Crystal & Symmetry & System & Theory & Remark & Activation energy for net-transport (not tracer) diffusion of Ti along the b axis at 300 °C [eV] & log₁₀(D$_b$ / cm² s⁻¹) for net Ti transport at 100 °C (non-tracer) & log₁₀(D$_b$ / cm² s⁻¹) for net Ti transport at 300 °C (non-tracer) & log₁₀(D$_b$ / cm² s⁻¹) for net Ti transport at 400 °C (non-tracer) \\
\hline
TiSi2 & Fddd & stoichiometric crystal, with a the shortest axis and c the longest & RPBE + transition-state theory with r²SCAN vibrations & the same calculation in r2SCAN missed its lab check on diffusion in compounds; leaves out a mechanism that could be faster; a lower path may exist & 4.78 & -62.9 & -40.3 & -34.1 \\